Compound; System; Theory; Remark; Isotropic ¹⁷O hyperfine constant A_iso [MHz]; ¹⁷O dipolar hyperfine coupling T (A∥ = a_iso + 2T) [MHz]; ¹⁷O CQ [MHz]; net unpaired spin inside the atomic Voronoi polyhedron [electrons]
monoclinic hafnia; nearest-neighbor Lu_Hf–Si_Hf pair, charge 0, spin 1/2, about C1 symmetry, nucleus: O with 1 Si at 1.74 Å, 1 Hf at 2.24 Å and 1 Lu at 2.85 Å, 2.12 Å from the atom with the most spin; DD-PBE0 on HSE06 geometries; a lower, rearranged state exists; -64.6; -77.6; 8.29; 0.477
alpha-aluminum oxide; Rh_Al defect, charge -1, spin 1/2, about C1 symmetry, nucleus: O with 3 Al at 1.77 to 1.89 Å and 1 Rh at 2.16 Å, 2.16 Å from the atom with the most spin; DD-PBE0 on HSE06 geometries; -; -77.3; -13.6; 2.19; 0.079